Simulation summary

With PBEsol, we obtain for 1/2⟨111⟩ edge dislocation with an Cl interstitial in cubic Nb (niobium) [Im-3m] (b = 1/2⟨111⟩, line direction ⟨112⟩, slip plane (110), defect spacing of 8.0 Å along the line) (remark: the same calculation in r2SCAN missed its lab check in other metals) a binding energy to the dislocation (positive if they attract) of 1.23 eV.
With LAK ΔSCF on r2SCAN geometries, we obtain for an O atom (neighbours Ga at 1.85 Å (which has 4 O), Ga at 1.88 Å (4 O), Ga at 1.97 Å (4 O); 2.48 Å from the defect) at an O vacancy (charge +2; the missing O was bonded to 4 Ga; nearest metals Ga at 2.1 Å, Ga at 2.3 Å, Ga at 2.4 Å, Ga at 2.7 Å and Ga at 3.1 Å) in amorphous indium-gallium oxide (1:5 In:Ga) (remark: not checked against measurements; a learned potential made the glass; includes a lasting rearrangement of the glass; without the cell's charged background, about 0.2 eV higher per unit of positive charge) a core-level O 1s binding-energy shift (relative to its element's mean in the defect-free film) of 0.82 eV.
With r2SCAN+rVV10, we obtain for a Pd adatom on bare GaAs(110) (remark: it lies within the top layers, so is no ordinary adatom) a distance to the nearest Ga atom (at its lowest site) of 2.47 Å, a height above the clean surface's outermost atom (at its lowest site) of -0.50 Å, a Bader charge (at its lowest site) of -0.25 e and a magnitude of its Hirshfeld spin moment (at its lowest site) of 0.00 μB.
Calculations on interstitial Fe in rhombohedral LaAlO3 [R-3c] with r²SCAN yield a Bader charge of the Fe atom (defect charge +3) of 1.41 e, a Bader charge of the Fe atom (defect charge +2) of 1.13 e, a Bader charge of the Fe atom (defect charge +1) of 0.84 e and a Bader charge of the Fe atom (defect charge 0) of 0.54 e.
Calculations on an O atom (bonded to 2 Si at 1.72 to 1.73 Å and 1 In at 2.19 Å; 4.6 Å from the defect's centre; 0.3 Å into the amorphous SiO2 from the interface) at an O vacancy (charge +2; 2.9 Å into the amorphous SiO2 from the interface) in a stack of amorphous SiO2 on amorphous InGaZnO4 (model 2) with r2SCAN ΔSCF on HSE06 geometries (remark: atoms' shifts narrowly missed their lab check; one small model of the interface; includes a wider rearrangement of the stack; atoms move off their sites; includes this model's interface dipole; not converged with the cell's size) yield a core-level O 1s binding-energy shift (relative to the mean line inside the amorphous InGaZnO4 without the defect) of 3.44 eV.
With PBEsol, we obtain for the polar Pca2₁ phase of Hf0.5Zr0.5O2 with 12.5 cat.% Sc and 6.25 cat.% Mo (no applied stress, one quasirandom Hf13Zr13Sc4Mo2O64 supercell, lowest-energy route found for polarity inversion of 32 f.u., path unconstrained) (remark: not checked against measurements) a switching barrier of 25.0 meV per formula unit.
Calculations on a bismuth substitutional on zirconium in monoclinic zirconia (total magnetic moment 0 μB for q = +1 and 1 μB for q = 0) with HSE06 (remark: one charge is never the lowest (negative U); from an extrapolated curve; such barriers missed their lab check, and real ones can be far lower) yield a classical capture barrier from the configuration-coordinate curves (electron capture at charge +1) of 0.96 eV.
Calculations on a H adatom on bare TaC(100) with r2SCAN+rVV10 yield a distance to the nearest Ta atom (at its lowest site) of 1.81 Å, a height above the clean surface's outermost atom (at its lowest site) of 1.82 Å, a Bader charge (at its lowest site) of -0.48 e and a magnitude of its Hirshfeld spin moment (at its lowest site) of 0.00 μB.
Calculations on the gas-phase insertion WH2Cp2 + SiF2 → WH(SiHF2)Cp2 with ωB97M-V//ωB97X-D3(BJ) (remark: this method missed its lab check on transition metals' reaction enthalpies) yield a reaction enthalpy at 298 K of -181.9 kJ/mol, a Gibbs energy of reaction at 100 °C and 1 bar of -117.9 kJ/mol, a Gibbs energy of reaction at 200 °C and 1 bar of -100.3 kJ/mol, a Gibbs energy of reaction at 300 °C and 1 bar of -82.7 kJ/mol and a Gibbs energy of reaction at 400 °C and 1 bar of -65.3 kJ/mol.
With HISS + transition-state theory with r2SCAN prefactors, we obtain for hydrogen interstitial defect in amorphous In-W-Zn oxide of metal composition In:W:Zn = 3:1:2 (simulation cell of 155 atoms, sample ID 2) (remark: a learned potential made the glass; the activation energy is too high, to judge by measurements on In-Ga-Zn oxides) a log10 of the defect's diffusivity in cm²/s (at 100 °C, Fermi level at the conduction band minimum, with trapping at charge -1) of -33.2, a log10 of the defect's diffusivity in cm²/s (at 200 °C, Fermi level at the conduction band minimum, with trapping at charge -1) of -26.3, a log10 of the defect's diffusivity in cm²/s (at 300 °C, Fermi level at the conduction band minimum, with trapping at charge -1) of -21.8 and a log10 of the defect's diffusivity in cm²/s (at 400 °C, Fermi level at the conduction band minimum, with trapping at charge -1) of -18.6.
Calculations on the reaction chd* → cyclo[CH2CHCHCHCHCH]* + H* on Ru(0001) precovered with 1.9 (Cp) per nm² (1.59 nm² cell, chd: 1,3-cyclohexadiene) with optB88-vdW//rev-vdW-DF2 (remark: the same calculation in rev-vdW-DF2 missed its lab check on clean surfaces' barriers; the clean surface's cell may differ in width) yield an energy of the transition state less that on the clean surface, both relative to the gas of 0.47 eV.
With r2SCAN+rVV10, we obtain for a single Co adatom on Cu(111) with Ni in a quarter of its top layer (remark: this method missed its lab check on metal adatoms; the added element's arrangement is assumed) an adsorption energy from the free atom (negative if bound) of -3.365 eV.